Compound & System & Functional & Remark & Thermochemical threshold energy at 0 K [eV] \\
\hline
gas-phase ion-pair formation e⁻ + SnH2(py) → SnH(py)⁺ + H⁻ + e⁻ & py: pyridine & CCSD(T)//ωB97X-D3(BJ) & not checked against measurements & 7.67 \\